{"compound": "Sr-doped m-Hf0.75Zr0.25O2 (P21/c), 6.25 cat% Sr, with 3.12% compensating O vacancies", "system": "fully relaxed, single Hf23Zr7Sr2O62 SQS", "method": "r2SCAN+rVV10", "remark": "not checked against measurements", "calculated band gap (counting any defect levels) [eV]": 4.2}
{"compound": "a parallel bilayer of InSe in AbbA BccB stacking", "system": "at +2% biaxial strain, sites lettered from the bottom, anions in capitals", "method": "HSE06 on r2SCAN+rVV10 geometries", "remark": "not checked against measurements", "calculated band gap [eV]": 1.5}
{"compound": "polar Pca2₁ phase of Hf0.5Zr0.5O2 with 6.25 cat.% Ti", "system": "polar-phase (111) in-plane lattice, ε_∥ = -2%, this phase in its lowest-energy epitaxial orientation, single quasirandom Hf15Zr15Ti2O64 supercell", "method": "r2SCAN", "remark": "not checked against measurements", "calculated band gap (counting any defect levels) [eV]": 3.5}
{"compound": "polar orthorhombic (space group No. 29) ZrO2 co-substituted with Y (6.25% of cation sites) and Si (3.12% of cation sites) plus compensating O-site vacancies (1.56% of O sites)", "system": "fully relaxed, one Zr29Y2SiO63 SQS, uniform shift-across (SA) switching path through Pbcm, O passing through the cation planes", "method": "HSE06 on r2SCAN+rVV10 geometries", "calculated band gap (at the transition state) [eV]": 5.0}
{"compound": "antipolar HfO2, orthorhombic, SG 61 (Pbca)", "system": "on a (111) polar-phase template at +2% epitaxial strain, each phase in its own minimum-energy orientation", "method": "PBEsol", "remark": "not checked against measurements", "calculated band gap [eV]": 4.1}
{"compound": "Hf0.5Zr0.5O2 in the tetragonal P42/nmc structure with Mg replacing 3.12% of the cations, charge-balanced by vacancies on 1.56% of the O sites", "system": "polar-phase (001) in-plane lattice, ε_∥ = -2%, this phase in its lowest-energy epitaxial orientation, single quasirandom Zr16Hf15MgO63 supercell", "method": "r2SCAN", "remark": "not checked against measurements; the tetragonal cell is distorted, and is tetragonal only on average", "calculated band gap (counting any defect levels) [eV]": 4.6}
{"compound": "hexagonal wurtzite AlN with a cation-site Be fraction of 8.33% and an anion-site O fraction of 8.33%", "system": "fully relaxed, single Al44Be4N44O4 SQS", "method": "r2SCAN", "remark": "the same calculation in HSE06 missed its lab check", "calculated band gap (counting any defect levels) [eV]": 4.8}
{"compound": "(Mg, Si) co-doped layered hexagonal GaN with 25% Mg and 25% Si on the cation sites, layers held flat", "system": "fully relaxed, single Ga24Mg12Si12N48 SQS", "method": "r2SCAN+rVV10", "remark": "the same calculation in HSE06 missed its lab check", "calculated band gap (counting any defect levels) [eV]": 2.0}
{"compound": "tetragonal polymorph of Hf0.5Zr0.5O2 (P42/nmc) with 6.25% of its cation sites taken by La and 6.25% by P", "system": "fully relaxed, single Hf14Zr14La2P2O64 SQS", "method": "HSE06", "remark": "not checked against measurements; the tetragonal cell is distorted, and is tetragonal only on average", "calculated band gap (counting any defect levels) [eV]": 5.7}
{"compound": "magnesium-doped TiO2 in the rutile phase (1 Mg replacing Ti, 1 Mg interstitial, 8-f.u. cell)", "system": "lowest-energy config. found, stress σ = 0, s.g. P1", "method": "HSE06 on r2SCAN+rVV10 geometries", "remark": "not checked against measurements", "calculated band gap [eV]": 4.2}
{"compound": "ferroelectric orthorhombic phase of ZrO2 with 12.5% Ce on cation sites, the dopants filling neighbouring cation layers perpendicular to [100] one after another", "system": "shift-across path via Pbcm (O crosses the cation planes), homogeneous reversal, Zr28Ce4O64 cell, zero stress", "method": "HSE06 on r2SCAN+rVV10 geometries", "calculated band gap (at the transition state) [eV]": 3.9}
{"compound": "wurtzite GaN with Lu on 41.7% of the cation sites", "system": "stress-free, one quasi-random Ga28Lu20N48 cell, uniform polarization reversal through the layered hexagonal structure", "method": "HSE06 on r2SCAN+rVV10 geometries", "calculated band gap (at the transition state) [eV]": 2.3}
{"compound": "anatase cell of 16 TiO2 units with beryllium replacing 1 of the titanium atoms and 2 H in the interstices", "system": "lowest-energy config. found, stress σ = 0, s.g. P1", "method": "DD-PBE0 on r2SCAN+rVV10 geometries", "remark": "not checked against measurements", "calculated band gap [eV]": 3.6}
{"compound": "wurtzite-structure AlN containing 12.5 at.% magnesium and 12.5 at.% zirconium relative to total cations", "system": "zero external stress, single Al36Mg6Zr6N48 SQS cell, concerted ferroelectric switching via layered hexagonal geometry", "method": "HSE06 on r2SCAN+rVV10 geometries", "calculated band gap (at the transition state) [eV]": 2.6}
{"compound": "tetragonal (P42/nmc) ZrO2 co-doped with La on 6.25% and Gd on 6.25% of the cation sites, with compensating vacancies on 3.12% of the O sites", "system": "fully relaxed, single Zr28La2Gd2O62 SQS", "method": "HSE06", "remark": "not checked against measurements; 4f levels left out", "calculated band gap (counting any defect levels) [eV]": 5.5}
{"compound": "TiO2/SnO2 superlattice (rutile phase, (001) stacking)", "system": "1 and 1 cation planes in turn, stress-free, space group Cmm2", "method": "PBEsol", "remark": "not checked against measurements", "calculated band gap [eV]": 1.9}